Calculated properties

PBEsol+D3 gives Sn3Pb2Si3 (P3m1) (at 1 GPa) an atomic volume of 29.7 Å^3/atom. DFT (r2SCAN) gives GaCuHf (Pnma, #62) an atomic volume of 15.9 Å^3/atom.